| Formula | Case | Theory | Remark | Result |
|---|---|---|---|---|
| otherwise H-terminated Si(111) | band of the bend of SiH bonded to three Si (2 modes per cell) at the reacting site after the step BH3(g) → BH2* + H* (at two neighbouring top atoms (bare Si and bare Si)), cell area 1.2 nm² | r2SCAN+rVV10 | the product may have lower forms | min. harmonic freq. in the band 626 cm^-1; maximum harmonic wavenumber among the band's modes 635 cm^-1 |
| a-HfO2 on a-In2O3 | In atom (bonded to 5 O at 2.13 to 2.23 Å; 4.7 Å from the defect's centre; 6.1 Å into the amorphous In2O3 from the other interface) at N on O's site with added H (charge +6; 4.6 Å into the amorphous In2O3 from the interface) in a stack | HSE06 ΔSCF | atoms' shifts narrowly missed their lab check; one small model of the interface; includes a wider rearrangement of the stack; an unsure alignment; atoms move off their sites | XPS binding-energy shift of In 3d from the same atom's defect-free value 0.89 eV |
| low-cristobalite SiO2 (101) facet terminated by single silanols at 4.9/nm² | C atom (in a molecule with no bond to the surface; bonded to 3 H and C; one of 2 alike) of intact adsorbed HNEt2, surface coverage 0.61 nm⁻² | PBEsol ΔSCF on r2SCAN+rVV10 geometries | its lab check passed, but had no case like this; at best metastable, as a reacted form is lower | E_B(C 1s) (adsorbate-free surface E_vac = 0, calibrated to one experimental line) 290.48 eV |
| BCl3 adsorbed on β-Si3N4(10-10) with 4.5 NH2 and 4.5 NH per nm² | coverage 0.76 per nm², intact | r2SCAN+rVV10 | - | shortest adsorbate–surface B–N distance 1.58 Å; N-H(surf)···Cl hydrogen bond length (shortest, H···Cl) 2.41 Å; largest change in B–Cl bond distance upon adsorption 0.131 Å |
| (111)-oriented CoSi2 with a bare surface ending in the atomic planes Si, Co, Si | Si atom (in I2Si; bonded to 2 I, and to Co and Si of the surface) of reacted SiI4 (split into I2Si (on Co and Si) and 2 × I (on Co and Si)), surface coverage 0.91 nm⁻² | PBEsol ΔSCF on r2SCAN+rVV10 geometries | not checked against measurements; other products may be lower | E_B(Si 2p3/2) + Φ(adsorbate-free surface) − E_B(Si 2p3/2 of Si bonded to 4 I in gas-phase SiI4) -3.26 eV |
| reaction Al(N(CH3)2)3* → Al(N(CH3)2)2* + N(CH3)2* on Al/Ni-terminated NiAl(110) precovered with 2.4 Me-amd per nm² | 1.64 nm² cell, Me-amd: N,N'-dimethylacetamidinate | harmonic transition-state theory on optB88-vdW//rev-vdW-DF2 | the same calculation in rev-vdW-DF2 missed its lab check on clean surfaces' barriers; the saddle has no imaginary mode on a rigid slab; any barrier to entering the layer is left out; may be too fast, as any rise to the separated fragments isn't counted | log10(reaction probability per collision from the gas) at 300 °C, site blocking by the layer ignored -4.0 |
| HF2⁻-induced splitting of SiH2(GeH3)-GeH3 (SiGe model cluster) at its Si–Ge bond under aqueous conditions | no additional explicit waters, 1 M etchant, associative pathway | DLPNO-CCSD(T)/CBS//B3LYP-D4 plus ωB97M-V/SMD solvation | this method missed its lab check; with so few waters the barrier may be far off; ωB97M-V's barriers for Ge and SiGe are far above those from measured etch rates | Gibbs energy of activation at 25 °C taken as the largest increase from the reactants or any preceding minimum 62.7 kJ mol⁻¹; base-10 logarithm of the per-bond Eyring rate in s⁻¹ at 25 °C and an etchant concentration of 1 mol L⁻¹ 1.8 |
| oxidative addition reaction IrCl3 + CH3OH → IrH(CH3O)Cl3 in the gas phase | - | CCSD(T)//ωB97X-D3(BJ) | the same calculation in ωB97M-V missed its lab check on transition metals' reaction enthalpies; strong spin-orbit coupling is left out | H(products) − H(reactants) at 298 K -25.2 kJ mol⁻¹ |